Computed values

When a Cl atom (bonded to Mo, and to Ni of the surface) of intact adsorbed MoO2Cl2 on clean NiSi(010) slab (Miller indices referred to the Pnma cell with b shortest) (at a coverage of 0.89/nm²) is calculated with RPBE ΔSCF on r²SCAN+rVV10 geometries (remark: its lab check passed, but had no case like this; the thin slab distorts; the surface is metastable, as it has a lower form), the Cl 2p3/2 core-level binding energy (CLBE, Fermi-level reference, aligned to one measured peak) is 198.66 eV. When a Cl atom (in a molecule with no bond to the surface; bonded to Hf; accepting 2 H bonds from O) of intact adsorbed HfCp2Cl2 on amorphous SiO2 with 4.1 OH per nm² (coverage 0.69 per nm²) is calculated with r²SCAN ΔSCF on r²SCAN+rVV10 geometries (remark: its lab check passed, but had no case like this; one small patch, and a learned potential made the glass; the surface is metastable, as it has a lower form), the Cl 2p3/2 core ionization energy (relative to the vacuum level of the surface with no adsorbate, calibrated using one experimental peak) is 204.51 eV. When a Cl atom (bonded to B; one of 3 alike) of intact adsorbed BCl3 on Si(100)-(2×1) with every dimer capped by one NH2 and one H, the NH2 groups aligned on one side of the row (at a coverage of 0.85/nm²) is calculated with r²SCAN ΔSCF on r²SCAN+rVV10 geometries (remark: its lab check passed, but had no case like this), the Cl 2p3/2 core ionization energy (relative to the vacuum level of the surface with no adsorbate, calibrated using one experimental peak) is 203.46 eV. When a Cl atom (bonded to 3 Mo of the surface) of the adsorbed product of the step TiCl4 → TiCl3* + Cl* on bare Mo(110) (coverage 0.89 per nm²) is calculated with r²SCAN ΔSCF on r²SCAN+rVV10 geometries (remark: its lab check passed, but had no case like this; the product may have lower forms), the Cl 2p3/2 core-level binding energy (CLBE, Fermi-level reference, aligned to one measured peak) is 199.38 eV. When a Cl atom (bonded to Hf, and to Al of the surface; one of 2 alike) of intact adsorbed HfCl4 on clean a-Al2O3 slab (at a coverage of 0.90/nm²) is calculated with PBEsol ΔSCF on r²SCAN+rVV10 geometries (remark: its lab check passed, but had no case like this; one small patch, and a learned potential made the glass; at best metastable, as a reacted form is lower), the Cl 2p3/2 core ionization energy (relative to the vacuum level of the surface with no adsorbate, calibrated using one experimental peak) is 205.38 eV. We ran PBEsol ΔSCF on r²SCAN+rVV10 geometries on a Cl atom (in Cl4MoO; bonded to Mo, and to Hf of the surface) of reacted MoOCl4 (split into Cl3MoO (on O) and Cl (on Hf)) on OH-terminated amorphous HfO2 (6.7 OH nm⁻²) (at a coverage of 0.84/nm²) (remark: its lab check passed, but had no case like this; one small patch, and a learned potential made the glass; other products may be lower) and found that its Cl 2p3/2 core ionization energy (relative to the vacuum level of the surface with no adsorbate, calibrated using one experimental peak) is 202.83 eV. We ran HSE06 ΔSCF on r²SCAN+rVV10 geometries on a Cl atom (bonded to Si; accepting 2 H bonds from O; one of 2 alike) of intact adsorbed SiCl4 on hydroxylated MgO(111), with 13.1 bridging OH per nm² (coverage 1.09 per nm²) (remark: its lab check passed, but had no case like this; a bond of the surface opens) and found that its Cl 2p3/2 core ionization energy (relative to the vacuum level of the surface with no adsorbate, calibrated using one experimental peak) is 201.37 eV. When a Cl atom (bonded to B; accepting an H bond from N; one of 3 alike) of intact adsorbed BCl3 on β-Si3N4(0001) with 6.0 NH2 and 6.0 NH per nm² (coverage 0.67 per nm²) is calculated with HSE06 ΔSCF on r²SCAN+rVV10 geometries (remark: its lab check passed, but had no case like this), the Cl 2p3/2 core ionization energy (relative to the vacuum level of the surface with no adsorbate, calibrated using one experimental peak) is 203.09 eV. When a Cl atom (bonded to Cl, and to O of the surface) of intact adsorbed Cl2 on clean a-InGaZnO4 slab (at a coverage of 0.86/nm²) is calculated with r²SCAN ΔSCF on r²SCAN+rVV10 geometries (remark: its lab check passed, but had no case like this; one small patch, and a learned potential made the glass; partly dissociated, with a bond stretched by over 18%; at best metastable, as a reacted form is lower; less sure, as electrons probably drifted into a level that the hole pulls down), the Cl 2p3/2 core ionization energy (relative to the vacuum level of the surface with no adsorbate, calibrated using one experimental peak) is 206.26 eV. We ran r²SCAN ΔSCF on r²SCAN+rVV10 geometries on a Cl atom (bonded to Ti, and to Ir of the surface; one of 3 alike) of intact adsorbed TiCl4 on bare Ir(111) (coverage 0.98 per nm²) (remark: its lab check passed, but had no case like this) and found that its Cl 2p3/2 core-level binding energy (CLBE, Fermi-level reference, aligned to one measured peak) is 198.15 eV. When a Cl atom (bonded to Zr, and to Ru of the surface; one of 2 alike) of intact adsorbed ZrCl4 on Ru(0001) surface with a 1/4 ML p(2×2) oxygen adlayer in hcp hollow sites (at a coverage of 0.99/nm²) is calculated with RPBE ΔSCF on r²SCAN+rVV10 geometries (remark: its lab check passed, but had no case like this), the Cl 2p3/2 core-level binding energy (CLBE, Fermi-level reference, aligned to one measured peak) is 198.51 eV. When a Cl atom (bonded to Al, and to Ti of the surface) of intact adsorbed AlMe2Cl on bare (100) face of TiN (at a coverage of 0.86/nm²) is calculated with PBEsol ΔSCF on r²SCAN+rVV10 geometries (remark: its lab check passed, but had no case like this; the hole is probably overscreened in this small cell), the Cl 2p3/2 core-level binding energy (CLBE, Fermi-level reference, aligned to one measured peak) is 199.88 eV. We ran RPBE ΔSCF on r²SCAN+rVV10 geometries on a Cl atom (bonded to 3 W of the surface) of reacted TaCl5 (split into Cl4Ta (on W) and Cl (on W)) on bare (110)-oriented tungsten surface (at a coverage of 0.88/nm²) (remark: its lab check passed, but had no case like this; other products may be lower) and found that its Cl 2p3/2 core-level binding energy (CLBE, Fermi-level reference, aligned to one measured peak) is 199.57 eV. When a Cl atom (bonded to 3 Cu of the surface) of reacted SiMeCl3 (split into CH3Cl2Si (on Cu) and Cl (on Cu)) on bare (111)-oriented copper surface (at a coverage of 1.14/nm²) is calculated with r²SCAN ΔSCF on r²SCAN+rVV10 geometries (remark: its lab check passed, but had no case like this; other products may be lower), the Cl 2p3/2 core-level binding energy (CLBE, Fermi-level reference, aligned to one measured peak) is 198.28 eV. When a Cl atom (in Cl3Hf; bonded to Hf; Cl-Hf 2.33 Å) of reacted HfCl4 (split into Cl3Hf (on Al and Ru) and Cl (on Al and Ru)) on bare (110) face of RuAl (at a coverage of 1.00/nm²) is calculated with RPBE ΔSCF on r²SCAN+rVV10 geometries (remark: its lab check passed, but had no case like this; other products may be lower), the Cl 2p3/2 core-level binding energy (CLBE, Fermi-level reference, aligned to one measured peak) is 198.56 eV. When a Cl atom (in C2H6ClSi; bonded to Si, and to Rh of the surface) of reacted SiMe2Cl2 (split into C2H6ClSi (on Rh) and Cl (on Rh)) on bare Rh(111) (coverage 1.01 per nm²) is calculated with r²SCAN ΔSCF on r²SCAN+rVV10 geometries (remark: its lab check passed, but had no case like this; other products may be lower), the Cl 2p3/2 core-level binding energy (CLBE, Fermi-level reference, aligned to one measured peak) is 198.81 eV.